Computed values

Task: estimate the SevenNet-0 (machine-learned potential) result for an oxygen-for-fluorine substitution in Pb3Sr5F [Fmmm] (1 in 4).
Answer: substitution energy E_sub 0.6 eV